Computed values

Formula  Case  Functional  Remark  Fermi-level-independent charge state in the band gap of amorphous In₂O₃ [e]
O vacancy near the amorphous HfO₂/amorphous In₂O₃ interface  5.3 Å into the amorphous In2O3 from interface 2, at a site bonded to 4 In  r2SCAN  one site in one model; shallow levels aren't counted; the defect moves or rebonds away from this site; a lower structure may be missing  2